First-principles data

SrCa2PbO (space group No. 123) was studied in PW91 (remark: doubtful: it includes the strain energy of another functional's geometry), where its energy of mixing from Sr3PbO and Ca3PbO in the Pm-3m structure equals 21.44 meV/atom.